Q: What does DFT-r2SCAN give for an O atom (neighbours Ga at 1.83 Å (which has 4 O), Ga at 1.83 Å (4 O), Zn at 1.95 Å (4 O)) in amorphous Ga-Zn oxide (Ga:Zn = 1:1) (defect-free, quenched sample 5) (remark: not checked against measurements; a learned potential made the glass)?
A: The O 1s BE shift (initial state only) vs. mean O BE of the defect-free film is 0.07 eV.

Q: What does DFT-r2SCAN give for an O atom (bonded to 1 In, 1 Ga and 1 Zn; 3.90 Å from the defect) at an O vacancy holding one H (charge +1; as H on metal; the missing O was bonded to 2 Ga and 2 Zn; nearest metals Zn at 1.7 Å, Ga at 1.9 Å, Ga at 2.3 Å, Zn at 2.4 Å and Ga at 3.4 Å) in amorphous mixed oxide of indium, gallium and zinc in the atomic proportions 1:3:2 (remark: not checked against measurements; a learned potential made the glass; without the cell's charged background, about 0.2 eV higher per unit of positive charge; with the core hole its sign may differ)?
A: The O 1s BE shift (initial state only) vs. mean O BE of the defect-free film is -0.08 eV and the initial-state ΔBE(O 1s) vs. the same atom without the defect is 0.00 eV.